According to rev-vdW-DF2, the band of the Ga-O stretch of OH bonded to Ga (the 3rd highest in wavenumber of 3 such; 2 modes per cell) on hydroxylated (010) β-Ga2O3 (OH coverage: 5.8 nm⁻² terminal, 5.8 nm⁻² bridging) (1.4 nm² cell) (remark: such values missed their lab check in r2SCAN+rVV10) has a harmonic wavenumber (intensity-weighted mean) of 471 cm-1.

According to RPBE on r2SCAN geometries, calcium on the aluminum sublattice at the γus configuration for (111) slip by 1/6[11-2] in aluminum (Al) (space group Fm-3m, No. 225) (remark: not checked against measurements) has a segregation energy (on the site nearest the fault plane, negative if bound) of -0.275 eV.

According to DD-PBE0 on HSE06 geometries, a Si antisite on the Hf site in hafnium orthosilicate (HfSiO4) (space group I41/amd, No. 141) (charge +2, spin 1, about C1 symmetry, nucleus: O with 1 Si at 1.57 Å and 1 Hf at 2.06 Å, 2.85 Å from the atom with the most spin) (remark: a lower, rearranged state exists) has an isotropic ¹⁷O hyperfine coupling a of -7.00 MHz, an axial ¹⁷O hyperfine coupling b (A∥ = a + 2b) of -6.54 MHz, a quadrupole coupling eQVzz/h of ¹⁷O of -3.19 MHz and a net spin on the atom (in its Voronoi cell) of 0.084 electrons.

According to r2SCAN-D4//ωB97X-D3(BJ), the formation of the C2H4⁺/AlCl3⁻ ion pair in electron collisions with free AlCl3(C2H4) molecules (remark: not checked against measurements) has a thermochemical threshold energy at 0 K of 9.28 eV.